Simulation summary

crystal	case	functional	remark	stable charge state at the VBM of amorphous Si$_{3}$N$_{4}$ [e]	thermodynamically stable charge state for E$_{F}$ at the a-Si$_{3}$N$_{4}$ CBM [e]
N vacancy near the interface of a SiO$_{2}$ layer on top of Si$_{3}$N$_{4}$	3.6 Å into the amorphous Si3N4 from interface 2, at a site bonded to 3 Si	r²SCAN	one site in one model; shallow levels aren't counted	1	-1